Simulation summary

Calculations on Cl adsorbed on free-standing single-layer GaTe with HSE06 (remark: such sites, shapes and spins missed their lab check) yield a height of the Cl atom above the sheet's outer atomic plane (charge 0) of 2.72 Å, a Bader charge of the Cl atom (charge 0) of -0.63 e, a net spin moment (charge -1) of 0.0 μB, a distance from the Cl atom to its nearest neighbour, Te (charge -1) of 3.14 Å, a height of the Cl atom above the sheet's outer atomic plane (charge -1) of 2.13 Å and a Bader charge of the Cl atom (charge -1) of -0.75 e.